We ran r2SCAN+rVV10 on a C atom (in C2H6N; bonded to 3 H and N; one of 2 alike) of the adsorbed product of the step Ti(NMe2)4 → Ti(NMe2)3* + NMe2* on clean (110) surface of InP (0.68 nm⁻² coverage) (remark: the product may have lower forms) and found that its shortest C–H bond length is 1.09 angstrom, its largest bonded C–H distance is 1.10 angstrom, its C–N bond length is 1.44 angstrom and its height z (z = 0 at the top heavy atom of the adsorbate-free surface) is 2.1 angstrom. We ran r2SCAN+rVV10 on a C atom (in a molecule with no bond to the surface; bonded to 3 H and N; one of 2 alike) of intact adsorbed HNMe2 on OH/H-terminated Si(100)-(2×1) (one of each per dimer, all OH on the same side of the dimer row) (0.85 nm⁻² coverage) (remark: the surface is metastable, as it has a lower form) and found that its shortest C–H bond length is 1.09 angstrom, its largest bonded C–H distance is 1.10 angstrom, its C–N bond length is 1.46 angstrom and its height z (z = 0 at the top heavy atom of the adsorbate-free surface) is 1.4 angstrom. We ran r2SCAN+rVV10 on a C atom (in C6H17HfN2O; bonded to 2 H, N and C; C-N 1.49 Å, C-C 1.52 Å) of the adsorbed product of the step O-Hf(NEtMe)3* + H2O → O-Hf(NEtMe)2(OH)* + HNEtMe (earlier: Hf(NEtMe)4 binds at O-H and loses NEtMe as HNEtMe) on am-InGaZnO4 with a surface OH concentration of 6.9 per nm² (0.86 nm⁻² coverage) (remark: one small patch, and a learned potential made the glass; the surface is metastable, as it has a lower form; the product may have lower forms) and found that its shortest C–H bond length is 1.09 angstrom, its largest bonded C–H distance is 1.10 angstrom and its height z (z = 0 at the top heavy atom of the adsorbate-free surface) is 1.5 angstrom. We ran r2SCAN+rVV10 on a C atom (bonded to 3 H and C; 2.9 Å above the adsorbate-free surface's top heavy atom; one of 2 alike) of intact adsorbed SiH2(NEt2)2 on bare NiSi(010), in the setting Pnma, whose b is the shortest axis (coverage 0.44 per nm²) (remark: the thin slab distorts; the surface is metastable, as it has a lower form) and found that its shortest C–H bond length is 1.09 angstrom, its largest bonded C–H distance is 1.10 angstrom and its d(C–C) is 1.52 angstrom. We ran r2SCAN+rVV10 on a C atom (bonded to 3 H and B) of intact adsorbed BMe3 on clean (100) surface of TiN (0.86 nm⁻² coverage) and found that its shortest C–H bond length is 1.10 angstrom, its largest bonded C–H distance is 1.11 angstrom, its C–B bond length is 1.64 angstrom and its height z (z = 0 at the top heavy atom of the adsorbate-free surface) is 2.5 angstrom. When a C atom (bonded to 2 H, N and C; one of 4 alike) of intact adsorbed SiH2(NEt2)2 on clean (111) surface of iridium (0.63 nm⁻² coverage) is calculated with r2SCAN+rVV10 (remark: at best metastable, as a reacted form is lower), the shortest C–H bond length is 1.10 angstrom, the largest bonded C–H distance is 1.12 angstrom, the C–N bond length is 1.46 angstrom, the d(C–C) is 1.51 angstrom and the height z (z = 0 at the top heavy atom of the adsorbate-free surface) is 3.4 angstrom. We ran r2SCAN+rVV10 on a C atom (bonded to 2 H, C and Si) of intact adsorbed Si(nPr)(OMe)3 on hydroxylated anatase TiO2(001), with 4.7 terminal OH per nm² (coverage 0.78 per nm²) (remark: the real surface's full reconstruction is left out) and found that its shortest C–H bond length is 1.09 angstrom, its largest bonded C–H distance is 1.10 angstrom, its d(C–C) is 1.53 angstrom, its C–Si bond length is 1.87 angstrom and its height z (z = 0 at the top heavy atom of the adsorbate-free surface) is 2.1 angstrom. When a C atom (bonded to 3 H and C; 1.9 Å above the adsorbate-free surface's top heavy atom; one of 2 alike) of intact adsorbed SiH3(NiPr2) on adsorbate-free β-Si3N4(0001) (0.67 nm⁻² coverage) is calculated with r2SCAN+rVV10 (remark: the surface is metastable, as it has a lower form; at best metastable, as a reacted form is lower), the shortest C–H bond length is 1.09 angstrom, the largest bonded C–H distance is 1.12 angstrom and the d(C–C) is 1.53 angstrom. We ran r2SCAN+rVV10 on a C atom (bonded to 3 H and N; one of 4 alike) of intact adsorbed Mo(NtBu)2(NMe2)2 on amorphous SiO2 with a surface fluorine density of 4.1 nm⁻² (0.69 nm⁻² coverage) (remark: one small patch, and a learned potential made the glass; the surface is metastable, as it has a lower form) and found that its shortest C–H bond length is 1.09 angstrom, its largest bonded C–H distance is 1.10 angstrom, its C–N bond length is 1.45 angstrom and its height z (z = 0 at the top heavy atom of the adsorbate-free surface) is 0.6 angstrom.